According to PBEsol, Al5 Co2 Cu2 Pt1 (C2/m) has a theoretical density of 7.623 g/cm3, a mean NN distance of 2.478 Å, a unit-cell parameter a of 12.57 Å, a lattice constant b of 4.096 Å, a cell length c of 5.084 Å and a β angle of the conventional unit cell of 106.9 °.

At the r2SCAN+rVV10 level, Ni2 S6 V1 (C2/m) shows a theoretical density of 3.822 g/cm3, a mean NN distance of 2.266 Å, a unit-cell parameter a of 11.27 Å, a lattice constant b of 3.295 Å, a cell length c of 9.445 Å and a β angle of the conventional unit cell of 116.7 °.

According to r2SCAN, Co1 Nb1 Ru3 Ta3 (Amm2) has a theoretical density of 13.44 g/cm3, a mean NN distance of 2.610 Å, a unit-cell parameter a of 3.074 Å, a lattice constant b of 8.777 Å, a cell length c of 9.137 Å and a first-shell ⟨d⟩ at the Ta site of 2.843 Å.

According to HSE06, Cd2 Pb3 S5 (I4/mmm) has a theoretical density of 6.885 g/cm3, a mean NN distance of 2.710 Å, a unit-cell parameter a of 4.140 Å, a cell length c of 28.33 Å and an average nearest-neighbor distance at the 6-coordinate Cd site of 2.825 Å.

At the PBEsol level, Mn4 Pd5 (I4/mmm) (remark: not the ground state) shows a theoretical density of 9.659 g/cm3, a mean NN distance of 2.686 Å, a unit-cell parameter a of 8.334 Å, a cell length c of 3.722 Å and an average nearest-neighbor distance at the 8-coordinate Pd site of 2.711 Å.

When unstrained Si3N4 (γ (cubic spinel), Fd-3m) is measured, the density is 4.012 g/cm³ (polycrystal). At the HSE06 level, cubic silicon nitride (+1.6% [110] uniaxial strain) shows a theoretical density of 4.026 g/cm3, a mean NN distance of 1.800 Å, a d_min(N–first shell) of 1.768 Å, a longest N–X distance (X = first-shell neighbor) of 1.885 Å and a mean transverse strain ε_trans of -0.253 %.

At the PBEsol level, Co2 Ga1 Zn1 (I4/mmm) shows a theoretical density of 8.895 g/cm3, a mean NN distance of 2.471 Å, a unit-cell parameter a of 3.496 Å, a cell length c of 15.46 Å and an average nearest-neighbor distance at the 12-coordinate Co site of 2.530 Å.

At the r2SCAN+D3(BJ) level, C1 Cl3 F3 Sn1 (C2/m) shows a theoretical density of 2.591 g/cm3, a mean NN distance of 1.811 Å, a unit-cell parameter a of 12.53 Å, a lattice constant b of 9.082 Å, a cell length c of 6.628 Å and a β angle of the conventional unit cell of 91.63 °.

At the r2SCAN level, In1 N1 V3 (Pm-3m) shows a theoretical density of 7.239 g/cm3, a mean NN distance of 2.173 Å, a unit-cell parameter a of 4.013 Å and an average nearest-neighbor distance at the 2-coordinate V site of 2.006 Å.

According to HSE06, Ba1 O12 Sc2 Te4 (P-1) has a theoretical density of 4.717 g/cm3, a mean NN distance of 1.921 Å, a unit-cell parameter a of 5.602 Å, a lattice constant b of 7.309 Å, a cell length c of 8.025 Å and an average nearest-neighbor distance at the 3-coordinate Te site of 1.858 Å.

According to r2SCAN, Mg3PtPd8 (R-3m) has a theoretical density of 9.136 g/cm3, a mean NN distance of 2.690 Å, a unit-cell parameter a of 5.164 Å, a cell length c of 26.43 Å and a first-shell ⟨d⟩ at the Mg site of 3.204 Å.

At the r2SCAN level, Ag2 Hg1 S2 Te2 Zr1 (C2) shows a theoretical density of 5.930 g/cm3, a mean NN distance of 2.569 Å, a unit-cell parameter a of 13.67 Å, a lattice constant b of 6.175 Å, a cell length c of 6.066 Å and a β angle of the conventional unit cell of 115.3 °.